DFT results

| compound | space group | case | method | electron effective mass [m₀] |
|---|---|---|---|---|
| Na2Hf3Cl8 | R3m | +3% (11-20) biaxial strain | DFT (r2SCAN) | 1.17 |